First-principles data

| crystal | space group | theory | result |
|---|---|---|---|
| Cs3AsS4 | I-43m | HSE06 hybrid DFT | calculated E_g^dir 3.48 eV; calculated E_g (with SOC) 3.42 eV |
| Ta3Zn3N | Fd-3m | r2SCAN meta-GGA | optical reflectivity R at 450 nm 45 %; optical reflectivity R at 550 nm 47 %; optical reflectivity R at 633 nm 48 %; optical reflectivity R at 650 nm 49 % |